DFT results

B4 zinc oxide, Cu replacing Zn (Cu_Zn), charge 0, spin 1/2, about Cs symmetry, nucleus: Zn with 4 O at 1.96 to 1.99 Å, 3.17 Å from the atom with the most spin, mean of 2 alike by PBEsol on HSE06 geometries (remark: not a gapped ground state in this method; its structure isn't quite that of the measured centre; the isotropic part lacks core polarization) => a_iso(⁶⁷Zn) -2.23 MHz, ⁶⁷Zn anisotropic hyperfine constant b (A∥ = a + 2b) -0.62 MHz
IGZO [P2/m, No. 10], Cr replacing Ga (Cr_Ga), Ga and Zn ordered in rows, charge +1, spin 1, about Cs symmetry, nucleus: Zn with 4 O at 1.96 to 2.01 Å, 3.23 Å from the atom with the most spin, mean of 2 alike by HSE06 (remark: the isotropic part lacks core polarization) => a_iso(⁶⁷Zn) 2.80 MHz, ⁶⁷Zn anisotropic hyperfine constant b (A∥ = a + 2b) 0.21 MHz